ordered Ga₀.₅Al₀.₅N (P3m1), under biaxial strain of -0.5% in the (0001) plane by PBEsol → out-of-plane strain ε⊥ for the (0001) orientation 0.254 %
CGe₂PbSi₂ (P3m1), under biaxial strain of +0.8% in the (0001) plane by rVV10 → out-of-plane strain ε⊥ for the (0001) orientation -0.069 %
ordered Hg₀.₂₅Zn₀.₇₅S (P3m1), under biaxial strain of +0.75% in the (0001) plane by PBE → out-of-plane strain ε⊥ for the (0001) orientation -0.484 %
ordered Al₀.₅Ga₁.₅O₃ (R3), under biaxial strain of +2% in the (0001) plane by PBE → out-of-plane strain ε⊥ for the (0001) orientation -1.245 %
Zr2AlC MAX phase (P63/mmc), -3% biaxial strain in the (0001) plane by r²SCAN → out-of-plane strain ε⊥ for the (0001) orientation 1.715 %
ScIn2GaO6 (R3), +1% biaxial strain in the (0001) plane by PBE → out-of-plane strain ε⊥ for the (0001) orientation -0.903 %
Lu₄O₁₂Ti₃ (R-3), under biaxial strain of -2% in the (0001) plane by r²SCAN → out-of-plane strain ε⊥ for the (0001) orientation 2.437 %
Sn2SSe3 (P3m1), -2.25% biaxial strain in the (0001) plane by PBE+D3(BJ) → out-of-plane strain ε⊥ for the (0001) orientation 2.183 %